DFT results

Task: estimate the r2SCAN result for cubic LuPd2Sb [Fm-3m].
Answer: average volume per atom 19 Å3/atom

Q: What does r2SCAN give for orthorhombic Pd3Pt5P [Cmcm]?
A: The magnetic moment per atom is 0.0 μB/atom.

Q: What does r2SCAN give for Li2Ge3ON4 [Cm]?
A: The density is 4.64 g/cm^3, the signed distance to the hull of all other phases (positive above) is 35 meV atom⁻¹ and the cohesive energy (E_coh) is 4.44 eV atom⁻¹.

Q: What does r2SCAN+rVV10 give for cubic Sr2AuBi [Fm-3m]?
A: The density is 7.80 g/cm^3, the signed distance to the hull of all other phases (positive above) is 39 meV atom⁻¹ and the cohesive energy (E_coh) is 3.53 eV atom⁻¹.

Q: What does r2SCAN+rVV10, averaged at 300 K give for cubic Cs2BiGaBr6 [Fm-3m]?
A: The average hole effective mass is 0.07 m_0.

Task: estimate the r2SCAN result for cubic LuScRu2 [Fm-3m].
Answer: density 10.14 g/cm^3, signed distance to the hull of all other phases (positive above) 8 meV atom⁻¹, cohesive energy (E_coh) 5.71 eV atom⁻¹ and density of states at the Fermi energy 0.75 per eV per atom

Q: What does HSE06 give for monoclinic Lu2(NO2)Cl5 [Cm]?
A: The theoretical min. direct gap is 4.40 eV.

Task: estimate the the Bethe-Salpeter equation (on r2SCAN's bands) result for tetragonal Cs2CuHCl6 [P4_2/mnm].
Answer: S1 exciton binding energy (BSE) 1.469 eV, energy of the first bright exciton relative to the lowest singlet exciton 772 meV, splitting between the lowest singlet and the first non-dark singlet 772 meV, total oscillator strength f_tot of the first bright exciton 0.17 per nm³, oscillator strength of the first bright exciton along its strongest polarization direction 0.3 per nm³ and ΔEST 261.2 meV

Q: What does r2SCAN+rVV10 give for orthorhombic Na2H(OH) [Pmmn]?
A: The average volume per atom is 12 Å3/atom.

Task: estimate the Boltzmann equation in r2SCAN result for rhombohedral CoSc7Cl12 [R-3].
Answer: direction-averaged lattice contribution to the thermal conductivity at 300 K from Boltzmann transport theory at the r2SCAN level 1.67 W/mK

Task: estimate the r2SCAN result for Tc2RuC [P63/mmc].
Answer: magnetic moment per atom 0.0 μB/atom

Q: What does r2SCAN+rVV10 give for tetragonal KF3 [I4/mcm]?
A: The minimum optical phonon frequency at q = 0 is 64 cm⁻¹ and the highest Γ-point phonon frequency including LO–TO splitting is 613 cm⁻¹.